Calculations on CuAu-I-type MnPd with LDA (VWN) yield a D(E) averaged from about 0.4 eV below to about 0.4 eV above E$_{F}$ of 0.588 states/eV per atom and a largest single-site spin moment (m$_{max}$) of 3.802 μB. Experiment gives MnPd (CuAuI type, P4/mmm) an ordered moment of 4.4 μB (for Mn, 298 K, neutron diffraction).

Calculations on trigonal As3 Ga2 In4 N3 (P3m1) with vdW-DF3-opt2 yield a D(E) averaged from about 0.4 eV below to about 0.4 eV above E$_{F}$ of 0.146 states/eV per atom.

With DFT-r2SCAN, we obtain for orthorhombic Al2 Mg1 Ti5 (Cmmm) a D(E) averaged from about 0.4 eV below to about 0.4 eV above E$_{F}$ of 0.998 states/eV per atom, a largest normal-mode wavenumber at the simulation cell's Brillouin-zone center of 329.8 1/cm and a ΔE$_{mix}$ vs. I4/mmm Ti$_{3}$Al and I4/mmm Mg$_{3}$Al of 45.31 meV per atom.

Calculations on Y6P3TeSe2 (C2/m) with DFT-HSE06 yield a D(E) averaged from about 0.4 eV below to about 0.4 eV above E$_{F}$ of 0.293 states/eV per atom.

With DFT-PBEsol, we obtain for orthorhombic As2 Ba1 Co1 Rh1 (F222) a D(E) averaged from about 0.4 eV below to about 0.4 eV above E$_{F}$ of 0.753 states/eV per atom and a largest normal-mode wavenumber at the simulation cell's Brillouin-zone center of 281.6 1/cm.

Calculations on TiGaN2 (P4/mmm) with DFT-r2SCAN yield a D(E) averaged from about 0.4 eV below to about 0.4 eV above E$_{F}$ of 0.350 states/eV per atom, an arithmetic mean of the Voigt and Reuss shear moduli of 142.1 GPa, a Young's modulus (Voigt–Reuss–Hill average) of 356.4 GPa, a largest normal-mode wavenumber at the simulation cell's Brillouin-zone center of 592.0 1/cm, a VRH Poisson's ratio of 0.254 and a v$_{L}$ (polycrystal) of 8.321 km s⁻¹.

Calculations on trigonal Mo2 S8 Ta1 W1 (P3m1) (+1.5% biaxial strain in the (0001) plane) with GFN1-xTB (tight binding) (remark: doubtful: it relaxed to a cell whose proportions differ from the given one's by over 8%) yield a D(E) averaged from about 0.4 eV below to about 0.4 eV above E$_{F}$ of 0.237 states/eV per atom, an energy relative to the unstrained structure of 4.958 meV per atom and a direction-averaged in-plane stress σ$_{ip}$ (positive for tension) of 2.901 GPa.

With r²SCAN+SOC, we obtain for monoclinic Cu3 Ir1 Mg6 Rh2 (C2/m) (at 6 GPa) a D(E) averaged from about 0.4 eV below to about 0.4 eV above E$_{F}$ of 0.308 states/eV per atom.

Calculations on orthorhombic Ag2 Lu3 O4 Y1 (Amm2) with DFT-r2SCAN yield a D(E) averaged from about 0.4 eV below to about 0.4 eV above E$_{F}$ of 0.167 states/eV per atom, a largest normal-mode wavenumber at the simulation cell's Brillouin-zone center of 617.8 1/cm and a ΔE$_{mix}$ vs. I4/mmm Y$_{2}$AgO$_{2}$ and I4/mmm Lu$_{2}$AgO$_{2}$ of 2.209 meV per atom.

With DFT-r2SCAN, we obtain for orthorhombic Cd1 Cu4 O6 Sr1 (Pmm2) (+3.6% biaxial strain in the (001) plane) a D(E) averaged from about 0.4 eV below to about 0.4 eV above E$_{F}$ of 0.309 states/eV per atom, an energy relative to the unstrained structure of 25.05 meV per atom and a direction-averaged in-plane stress σ$_{ip}$ (positive for tension) of 9.092 GPa.

With SCAN+rVV10, we obtain for tetragonal Al3 Ga1 Ru6 W2 (I4mm) a D(E) averaged from about 0.4 eV below to about 0.4 eV above E$_{F}$ of 0.491 states/eV per atom.

With optB86b-vdW, we obtain for tetragonal Co4 Ni1 Pd1 Y6 (I4/mmm) a D(E) averaged from about 0.4 eV below to about 0.4 eV above E$_{F}$ of 0.643 states/eV per atom, a spin polarization P close to the Fermi level of -5.42 % and a largest single-site spin moment (m$_{max}$) of 0.851 μB.